First-principles data

When a (101) surface slab of CaCo₂As₂ (about 11 Å thick (on the ordered crystal's own axes), with P for the outermost As) is calculated with rVV10, the work function is 4.74 eV.